Computed values

When a free-standing (101) film of 6 cation layers cut from tetragonal (P42/nmc) HfO2 (indexed on a 3.6 × 3.6 × 5.2 Å cell, with 2 H2O taken up on each face, doped with 2 Y for Hf and 1 O vacancy per 45 Å² cell, dopants in the outermost cation layer at the face with the lower vacuum level before doping) is calculated with LDA on r²SCAN+rVV10 geometries (remark: not checked against measurements; includes the doped film's leaving its phase), the solution energy E_sol with respect to C-type Y2O3 and monoclinic HfO2 is -0.663 eV per Y.
When the band of the antisymmetric deformation of SiH3 bonded to Si (2 modes per cell) at the reacting site after the step Si2H6(g) → Si2H5* + H* (at two bonded surface atoms (bare Si and bare Ge)) on otherwise H-passivated (110) surface of Si (1.3 nm² cell) is calculated with PBEsol (remark: not checked against measurements; the product may have lower forms; rough, from few k-points), the in-plane IR intensity per cell (x + y) is 66 km/mol.
We ran RPBE-D3//r²SCAN+rVV10 on SiMe3(NMe2) adsorbed on Ge(111), with one Cl on each top Ge atom (coverage 0.80 per nm², intact) (remark: not checked against measurements) and found that its E_ad (negative values indicate attraction to the surface) is -0.49 eV.
When the gas-phase adduct of SiCl(CH3)2(OH) with H2O preceding protonolysis to SiCl(CH3)(OH)2 and CH4 (singlet) is calculated with PW6B95-D3(BJ)//ωB97X-D3(BJ) (remark: not checked against measurements), the 298 K enthalpy referenced to the isolated reactants is -25.3 kJ/mol.
We ran HSE06 ΔSCF on r²SCAN+rVV10 geometries on a C atom (in C2H5; bonded to 3 H and C) of reacted GaEt3 (split into C4H10Ga (on O) and C2H5 (on Zn)) on hydroxylated wz-ZnO(0001) (5.6 μ-OH nm⁻²) (coverage 0.92 per nm²) (remark: not checked against measurements; the slab has an unscreened polarization field; other products may be lower) and found that its ΔE_B(C 1s) relative to C bound to 3 H and C in the free Ga(C2H5)3 molecule is -2.81 eV.
When In–O bond cleavage in InCl2(H2O)-OIn(OH)2(H2O) (a cluster model of In2O3) by HF in aqueous solution (3 further explicit waters, etchant at 1 mol/L, a path on which the metal first binds the new group) is calculated with r²SCAN-D4/SMD//B3LYP-D4 (remark: this method missed its lab check; includes the metal's uptake of water; the metal may hold too few waters; forms with a further bridge, which can be much lower, were left out), the free energy of the pre-reaction complex with respect to the isolated reactants at 25 °C is -65.9 kJ/mol, the first transition-state free energy referenced to the reactants at infinite separation (indium–fluorine bond formation, 25 °C) is -47.2 kJ/mol, the ΔG of the intermediate vs. separated reactants (bond intact, new ligand other than H2O on the metal, 25 °C) is -83.9 kJ/mol, the free energy of the second transition state (In–O bond breaking) relative to the isolated reactants at 25 °C is -52.1 kJ/mol and the G(product complex) − G(separated reactants) at 25 °C is -61.1 kJ/mol.
We ran rev-vdW-DF2 on r²SCAN+rVV10 geometries on the reaction Ti-O + HBr → Ti-Br + H-O of one molecule with one Ti-O bond in amorphous TiO2 (at one 2.08 Å bond picked for a low transition state and for a low product, with the attacked Ti bonded to 5 O, and the leaving O to 2 Ti at an angle of 143° to the bond) (remark: the same calculation in r2SCAN+rVV10 missed its lab check on reaction energies; a learned potential made the glass; other bonds change too; the search is unsure in glasses with a metal; the molecule falls apart with no barrier; the attacked bond doesn't fully break) and found that its reaction energy relative to the gas-phase molecule and the pristine glass (negative = exothermic) is -0.30 eV.
We ran HSE06 on N on O's site next to a vacancy of Mg in MgO in Fm-3m (charge -1, spin 1, about C2v symmetry, nucleus: O with 6 Mg at 2.09 to 2.11 Å, 3.01 Å from the atom with the most spin, mean of 2 alike) and found that its ¹⁷O A_iso is 1.35 MHz, its anisotropic ¹⁷O hyperfine coupling constant b (A∥ = a + 2b) is -0.14 MHz, its Voronoi spin population of the atom is -0.003 electrons and its p-orbital spin population in the atom's PAW sphere is -0.002 electrons.
When methanol on the bare TiC(100) surface (coverage 0.82 per nm², intact) is calculated with r²SCAN+rVV10 (remark: this method missed its lab check), the E_ad (negative values indicate attraction to the surface) is -0.84 eV.
We ran a mean-field microkinetic model on r²SCAN+rVV10//rev-vdW-DF2 (worse than guessing on published processes) on Mo thermal ALD on Mo(111) with MoO2Cl2 as the precursor and NH3 as the co-reactant (doses: 10 Pa for 2 s then 100 Pa for 10 s, with 5 s purges) (remark: this model missed its lab check; a real surface may go on oxidising; saturation is unsure, as dense layers rebuild the surface; no growth of Mo, with solid MoN favoured; that may be false, as this functional puts deposition too far uphill) and found that its net Mo loading per cycle at T = 100 °C is 0.00 atoms/nm².
We ran r2SCAN on an O atom (bonded to 3 In; 2.71 Å from the defect) at an O vacancy (charge 0; the missing O was bonded to 4 In; nearest metals In at 2.0 Å, In at 2.2 Å, In at 2.5 Å, In at 2.5 Å and In at 3.4 Å) in amorphous In2O3 (remark: not checked against measurements; a learned potential made the glass; it may ionize in a larger cell; with the core hole its sign may differ) and found that its initial-state O 1s core-level binding energy shift relative to the O average in the defect-free film is -0.37 eV and its initial-state ΔBE(O 1s) vs. the same atom without the defect is 0.09 eV.
We ran r²SCAN-D4//ωB97X-D3(BJ) on the gas-phase silylation TaH3Cp2 + SiH4 → TaH3(SiH3)Cp + CpH (remark: not checked against measurements; the saddle lies below the separated products) and found that its 298 K activation enthalpy for the singlet channel measured from the separated-reactant asymptote is 182.2 kJ/mol.
We ran PBEsol on r²SCAN geometries on one excess Cr atom in hydrogenated a-SiN at 20 at.% H (charge +1, Fermi level at mid-gap, mean over cells' lowest sites) (remark: not checked against measurements; the glass is a bond-switching model; the guest binds to a flaw of the glass in some cells) and found that its insertion energy relative to bulk Cr is 2.03 eV and its solution energy relative to a free chromium atom is -2.72 eV.
We ran HSE06//r²SCAN+rVV10 on the reaction NH2(surface) + 1/2 Br2(g) → Br(surface) + 1/2 N2(g) + H2(g) on slab of GaN(0001) passivated with NH2 on ¾ of its uppermost Ga atoms and NH3 on the remaining ¼, after one-for-one replacement of NH2 by Br to a coverage of 1.0 Br/nm² (1.05 nm² cell) (remark: not checked against measurements; the polar slab has an unscreened field) and found that its cumulative average reaction energy up to this coverage, starting from zero is -0.68 eV.
We ran binary-encounter-Bethe (BEB) theory on G0W0 levels//ωB97X-D3(BJ) on gaseous VH(NHMe)3 (name: hydridotris(methylamido)vanadium) (remark: not checked against measurements) and found that its total electron-impact ionization cross section at 8 eV is 0.0152 Å², its total electron-impact ionization cross section at 10 eV is 0.567 Å², its total electron-impact ionization cross section at 12 eV is 1.75 Å², its total electron-impact ionization cross section at 15 eV is 4.08 Å², its total electron-impact ionization cross section at 20 eV is 8.94 Å² and its total electron-impact ionization cross section at 30 eV is 15.7 Å².
When Ga on Al's site next to interstitial H in wurtzite AlN in P63mc (charge 0, spin 1/2, about Cs symmetry, nucleus: Al with 4 N at 1.90 to 1.92 Å and 1 H at 1.97 Å, 1.97 Å from the atom with the most spin, mean of 2 alike) is calculated with PBEsol on HSE06 geometries (remark: this charge is never the stable one; the isotropic part lacks core polarization), the ²⁷Al isotropic hyperfine coupling constant is -1.00 MHz and the ²⁷Al anisotropic hyperfine constant b (A∥ = a + 2b) is 1.55 MHz.
We ran HSE06 on the F-decorated V_N near the interface between Si3N4 and the polar GaN surfaces (6.0 Å into the GaN from interface 2, the N face, (000-1), of GaN against Si3N4) (remark: one site in one model; this method missed its lab check) and found that its (+2/0) charge transition level above the VBM of GaN is 2.60 eV.
When the conversion of H2O + Ti(OH)3(OTiF2(OH)) to TiF2(OH)2 + Ti(OH)4 in water (undissociated molecules at 1 mol/L in pure water, no explicit solvent) is calculated with ωB97M-V/C-PCM//B3LYP-D4 (remark: checked against only a few measurements), the Δ_rG(25 °C) is 7.4 kJ/mol.
We ran r²SCAN+rVV10 on rescaled rev-vdW-DF2 geometries on the Si-terminated IrSi(011) slab with Zr substituted at one Si site 1.5 Å below the surface (axes b < a < c) (remark: the same calculation in rev-vdW-DF2 missed its lab check on pure metals; a whole plane shifted sideways, so it may depend on the slab's size) and found that its substitution energy of Zr for Si relative to bulk Zr and bulk Si is 0.74 eV.
We ran LAK with a full core hole on r²SCAN geometries on an O atom (neighbours Zn at 1.98 Å (which has 4 O), Zn at 1.99 Å (4 O), In at 2.18 Å (6 O), In at 2.18 Å (6 O)) in amorphous 1:1:2 indium-gallium-zinc oxide (defect-free, quenched sample 8, 1 eV broadening, energy scale calibrated to ZnO's measured peak) (remark: not checked against measurements; a learned potential made the glass) and found that its oxygen K-edge photoabsorption cross section at peak 1 of 2 is 1.00 Mb and its cross section at the 2nd of 2 maxima in the O K-edge NEXAFS is 0.79 Mb.
When an O atom (bonded to 2 Ga and 1 Zn; 3.25 Å from the defect) at interstitial H (charge -1; as a hydroxyl; nearest metals Ga at 2.3 Å, Ga at 2.3 Å, Zn at 3.0 Å, Ga at 3.0 Å and Ga at 3.1 Å) in amorphous Ga-Zn oxide (Ga:Zn = 5:1) is calculated with r2SCAN (remark: such values missed their lab check; a learned potential made the glass; the structure isn't a minimum in HSE06; metals trap two of the electrons), the ¹⁷O QCC (C_Q) is 5.63 MHz and the EFG asymmetry parameter η is 0.13.
When an Ag_C center in carbon (C) in Fd-3m, #227 (charge +1, spin 1, about C3v symmetry, nucleus: C with 4 C at 1.53 to 1.56 Å, 2.55 Å from the atom with the most spin, mean of 3 alike) is calculated with HSE06, the smallest-magnitude principal value of the ¹³C hyperfine tensor is 4.88 MHz, the ¹³C hyperfine principal value A_2 (intermediate in magnitude) is 6.30 MHz, the largest-magnitude principal component of the carbon-13 HFC tensor is 6.79 MHz and the core contribution to A_iso(¹³C) is -1.03 MHz.
We ran r2SCAN on a v_O center in tetragonal germanium dioxide (net spin 0 μB at charge +2 and 1 μB at charge +1) (remark: one charge is never the lowest (negative U); such energies were too low in their lab check) and found that its vertical optical ionization energy, electron to the conduction band, initial charge state +1 is 2.06 eV and its E_em^vert (h⁺ capture, initial q = +1) is 0.45 eV.
When an added W atom in W5Si3 in I4/mcm (having taken the site of one Si, which it pushed off) is calculated with r2SCAN, the defect relaxation volume (192-site supercell) is 22.8 Å³ and the nearest defect atom–Si distance is 2.45 Å.
When the elementary step CH2CCHNH* → CH2CCHN* + H* on the Al/Cu-terminated θ-CuAl2(101) surface is calculated with harmonic transition-state theory on optB88-vdW//rev-vdW-DF2 (remark: the same calculation in rev-vdW-DF2 missed its lab check on barriers; the surface itself rearranges), the common logarithm of the rate constant of the back reaction in s⁻¹ per site, at 300 °C and unit coverages is -0.6.
We ran HSE06-D3(BJ)//r²SCAN+rVV10 on the reaction CH3* → CH2* + H* (decomposition of an adsorbed fragment; the group's H moves to a surface P atom that is three or more bonds from its site, and its C atom bonds to a surface In atom that is two bonds from its site) at two bonded surface atoms (In-CH3 and P-H) on otherwise bare InP(110) (1.47 nm² cell) (remark: r2SCAN+rVV10 missed its lab check on barriers) and found that its activation energy E_a is 3.05 eV and its reverse reaction barrier is 0.99 eV.
When the ligand-exchange reaction [Ag(C2H8N2)(H2O)2]⁺ + C2H8N2 → [Ag(C2H8N2)2]⁺ + 2 H2O in aqueous solution (ligand, in any protonation state: ethylenediamine) is calculated with r²SCAN-D4/SMD//B3LYP-D4 with 12 explicit outer waters (remark: the same calculation in ωB97M-V/SMD missed its lab check; the method's mean absolute error on like measurements is 2.9 log units; a structure keeps a stray imaginary mode), the base-10 logarithm of the binding constant K at 25 °C is 5.8.
When an O atom (bonded to 4 Zn; 2.21 Å from the defect) at interstitial H (charge +1; as a hydroxyl; nearest metals Zn at 2.4 Å, Zn at 2.4 Å, Zn at 2.5 Å, Zn at 2.6 Å and Zn at 2.8 Å) in amorphous Ga-Zn oxide (Ga:Zn = 1:5) is calculated with HSE06 on r²SCAN geometries (remark: such values missed their lab check; a learned potential made the glass; includes a lasting rearrangement of the glass), the ¹⁷O QCC (C_Q) is 3.30 MHz.
We ran r²SCAN+rVV10 on one Xe atom in a-GeS2 (at one cell's bottleneck, centred 2.39 Å from the nearest atom of the undisturbed glass, closest contact Xe to S 3.21 Å, at the transition state) (remark: a learned potential made the glass; the top is approximate, as no saddle converged) and found that its highest harmonic normal-mode frequency of the gas species with the glass network fixed is 90 cm^-1 and its 2nd highest harmonic vibrational wavenumber of the guest in the rigid glass is 80 cm^-1.
We ran LAK ΔSCF on r²SCAN geometries on a Zn atom (neighbours O at 1.91, 1.92, 1.93 and 2.16 Å; nearest metal Zn at 2.71 Å; 2.91 Å from the defect) at an O vacancy (charge +2; the missing O was bonded to 3 In and 1 Zn; nearest metals In at 2.3 Å, In at 2.5 Å, In at 2.6 Å, In at 2.8 Å and Zn at 2.9 Å) in amorphous In-Zn oxide (In:Zn = 2:1) (remark: not checked against measurements; a learned potential made the glass; includes a lasting rearrangement of the glass; without the cell's charged background, about 0.2 eV higher per unit of positive charge) and found that its zinc 2p core-level binding energy minus its mean value in the film without defects is 0.11 eV.
We ran DD-PBE0 on H_i in a-In-Hf-O (In:Hf = 5:1) (remark: a learned potential made the glass; not checked against measurements; in r2SCAN it would probably ionise first at some sites) and found that its standard deviation over sites of the lowest single-hop migration barrier for H moving between metal atoms, charge state -1 is 0.36 eV.
We ran harmonic transition-state theory on RPBE//rev-vdW-DF2 on SiH3CH3* → SiH2CH3* + H* on CsCl-type RuSi(110), Ru/Si termination, 6.2 CO per nm² precoverage (0.97 nm² cell) and found that its common logarithm of the rate constant of the back reaction in s⁻¹ per site, at 300 °C and unit coverages is 5.0 and its log10 of the reactive sticking coefficient at 300 °C, neglecting site blocking by the layer is -10.4.